Calculated properties

At the HSE06 on r2SCAN geometries level, an In atom (neighbours O at 2.06, 2.07 and 2.07 Å; nearest metal Ga at 3.05 Å; 1.63 Å from the defect) with the most spin in its sphere at an O vacancy (charge +1; the missing O was bonded to 2 In and 1 Ga; nearest metals In at 1.6 Å, Ga at 1.9 Å, Zn at 2.5 Å, In at 2.8 Å and Ga at 3.0 Å) in InGaZnO4 (amorphous, low density, 4.75 g/cm³) (remark: a learned potential made the glass; this form is never the stable one in HSE06) shows a net s spin on the atom (in its PAW sphere) of 0.073 electrons, a net p spin on the atom (in its PAW sphere) of 0.081 electrons and a net d spin on the atom (in its PAW sphere) of 0.012 electrons. At the ωB97X-D3(BJ) level, gaseous HfCl3(NHtBu)⁻ (doublet, anion of: (tert-butylamido)trichlorohafnium) shows a Hf-Cl distance (center to ligand) of 2.447 Å, a Hf-N distance of 2.055 Å, a smallest Cl-Hf-Cl angle of 95 degrees, a largest Cl-Hf-Cl angle of 147 degrees, a smallest Cl-Hf-N angle of 92 degrees and a largest Cl-Hf-N angle of 136 degrees. At the a collision-limit estimate on r2SCAN-D4//PBE0-D3(BJ) level, the gas-phase reaction SnMe2(OH)2 → SnMe(OH)2 + Me (remark: not checked against measurements) shows a log10 of an upper bound on the high-pressure rate constant in s⁻¹ (200 °C) of -9.6, a log10 of an upper bound on the high-pressure rate constant in s⁻¹ (300 °C) of -4.7 and a log10 of an upper bound on the high-pressure rate constant in s⁻¹ (400 °C) of -1.3. At the r2SCAN+rVV10 level, the reaction 1/2 O2(g) → O(surface) on initially bare Pt(111), after adsorbing 30.0 O per nm² (0.80 nm² cell) (remark: this method missed its lab check; a rebuilt layer, which a real surface needn't reach; r2SCAN+rVV10's magnetism here may be an artefact) shows a mean reaction energy (from zero up to this coverage) of -0.89 eV and a mean reaction energy (from 22.5 per nm² up to this coverage) of -0.99 eV.